DFT results

Task: estimate the r2SCAN+rVV10 result for the band of the O-H stretch of hydrogen-bonded OH bonded to Si (the lower in wavenumber of 2 such; one mode per cell) at the reacting site after the step O-SiMe3* + SiH(NMe2)3 → O-SiH(NMe2)2* + SiMe3(NMe2) (earlier: SiMe3(NMe2) binds at O-H and loses NMe2 as HNMe2) on SiO2(101) (α-cristobalite, 4.9 single silanols/nm²) (in-plane cell area of 1.6 nm²) (remark: such values missed their lab check in r2SCAN+rVV10; the product may have lower forms).
Answer: harmonic normal-mode frequency 2756 cm⁻¹ and harmonic frequency with H replaced by D 2026 cm⁻¹